According to optB88-vdW//rev-vdW-DF2, CH₃CHC(C)O* + O* -> CH₂CHC(C)O* + OH* on Ru (10-15) (remark: the same calculation in rev-vdW-DF2 missed its lab check) has an Ea relative to separately adsorbed reactants of 1.74 eV. At the optB88-vdW//rev-vdW-DF2 level, the reaction MoCl5* + H* → MoCl4* + HCl* on Mo(110) precovered with 10.7 H per nm² (1.12 nm² cell) (remark: the same calculation in rev-vdW-DF2 missed its lab check on clean surfaces' barriers; the layer rearranges into a higher form than its reference, and a lower one may exist; an adsorbed state may be short-lived; it may split as it lands; a ligand has nearly left the adsorbed molecule; only an estimate, as no saddle converged) shows an Ea relative to separately adsorbed reactants of 1.70 eV.